First-principles data

* Cu2FeWSb2 (space group P4mm, tetragonal), +4.5% uniaxial strain along [110]: PBEsol mean strain normal to the load axis -1.026 %
* ScInO3 (space group R3c), +0.75% biaxial strain in the (10-10) plane: PBEsol hole eff. mass (directional harmonic avg.) 1.779 m_0, strain energy 0.935 meV per atom, mean in-plane stress (negative in compression) 1.884 GPa